[r2SCAN+rVV10] antifluorite Rh₂P (110) on an orthorhombic LaCrO₃ (100) substrate (remark: this method failed a lab check: work of separation): work of separation (WoS) = 1.52 J/m^2